DFT results

| crystal | symmetry | system | functional | remark | result |
|---|---|---|---|---|---|
| boron nitride | F-43m | N_{B}, charge +1, spin 1/2, about C3v symmetry, nucleus: N with 3 B at 1.51 Å, with the most spin | r2SCAN on HSE06 geometries | - | ¹⁴N nuclear quadrupole coupling constant 1.13 MHz; Voronoi spin population of the atom 0.547 electrons |
| corundum (alumina) | - | nearest-neighbor N_{O}–Zr_{Al} pair, charge -1, spin 1/2, about C1 symmetry, nucleus: N with 3 Al at 1.83 to 1.92 Å and 1 Zr at 2.06 Å, part of the defect, 2.06 Å from the atom with the most spin | r2SCAN on HSE06 geometries | - | ¹⁴N nuclear quadrupole coupling constant -1.32 MHz; Voronoi spin population of the atom -0.005 electrons |
| aluminum nitride | - | nearest-neighbor Ga_{Al}–Hf_{Al} pair, charge 0, spin 1/2, about C1 symmetry, nucleus: N with 4 Al at 1.87 to 1.90 Å, 3.56 Å from the atom with the most spin | r2SCAN on HSE06 geometries | the sign means little, as η is near 1 | ¹⁴N nuclear quadrupole coupling constant 0.15 MHz |
| gallium nitride | - | Pd_{Ga}, charge +1, spin 1, about C3v symmetry, nucleus: N with 1 Pd at 1.97 Å and 3 Ga at 2.00 Å, 1.97 Å from the atom with the most spin | r2SCAN on HSE06 geometries | - | ¹⁴N nuclear quadrupole coupling constant 3.83 MHz; Voronoi spin population of the atom 0.033 electrons |
| disilicon dinitride oxide | Cmc21 | nearest-neighbor N_{O}–N_{O} pair, charge -1, spin 1/2, about Cs symmetry, nucleus: N with 3 Si at 1.72 to 1.73 Å, 2.76 Å from the atom with the most spin, mean of 2 alike | r2SCAN on HSE06 geometries | this charge is never the stable one | ¹⁴N nuclear quadrupole coupling constant -1.90 MHz; Voronoi spin population of the atom 0.033 electrons |
| ferroelectric orthorhombic hafnium oxide | - | nearest-neighbor N_{O}–N_{O} pair, charge +1, spin 1/2, on the O site with 3 Hf at a mean 2.10 Å and the O site with 3 Hf at a mean 2.10 Å, about C1 symmetry, nucleus: N with 1 N at 1.37 Å and 4 Hf at 2.17 to 2.90 Å, part of the defect, 1.37 Å from the atom with the most spin | DD-PBE0 on HSE06 geometries | the electron may be partly the host's own; the sign means little, as η is near 1 | ¹⁴N nuclear quadrupole coupling constant -3.52 MHz |
| β-silicon nitride | - | Hg_{Si}, charge +1, spin 3/2, about C1 symmetry, nucleus: N with 2 Si at 1.71 Å and 1 Hg at 2.15 Å, 3.19 Å from the atom with the most spin | r2SCAN on HSE06 geometries | the ground state is unsure | ¹⁴N nuclear quadrupole coupling constant 3.44 MHz; Voronoi spin population of the atom 0.516 electrons |
| tetragonal rutile tin dioxide | - | nearest-neighbor N_{O}–Zn_{Sn} pair, charge +2, spin 1/2, about C1 symmetry, nucleus: N with 2 O at 1.35 to 1.36 Å and 1 Zn at 2.17 Å, part of the defect and with the most spin | r2SCAN on HSE06 geometries | - | ¹⁴N nuclear quadrupole coupling constant 5.06 MHz; Voronoi spin population of the atom 0.602 electrons |
| monoclinic ZrO2 | P21/c | N on O's site next to N on O's site, charge +1, spin 1/2, on the O site with 3 Zr at a mean 2.09 Å and the O site with 3 Zr at a mean 2.09 Å, about C1 symmetry, nucleus: N with 1 N at 1.35 Å and 3 Zr at 2.21 to 2.22 Å, part of the defect, 1.35 Å from the atom with the most spin | PBEsol on HSE06 geometries | the sign means little, as η is near 1 | ¹⁴N nuclear quadrupole coupling constant 2.82 MHz |
| 3C-SiC | F-43m | N on C's site next to a vacancy of Si, 3C polytype, charge -1, spin 1, about C3v symmetry, nucleus: N with 3 Si at 1.77 Å, part of the defect, 3.43 Å from the atom with the most spin | r2SCAN on HSE06 geometries | - | ¹⁴N nuclear quadrupole coupling constant -2.81 MHz; Voronoi spin population of the atom 0.003 electrons |